Simulation summary

Hf₂SnS₆, neutral S vacancy (next to 3 Hf) in a sheet, 27-atom cell / PBEsol / workfunction 5.35 eV